Calculated properties

* AuZr₈ (I4/mmm), (100) slab, 4.8 Å thick layer: HISS average DOS within approximately ±0.2 eV of the Fermi level 0.949 states/eV per atom
* Bi₂O₁₀Se₃ (C2/c), Ni at the Se position (3-fold site), 1 out of 6: DD-RSH-CAM (remark: doubtful) theoretical largest energy gap near the Fermi level 2.909 eV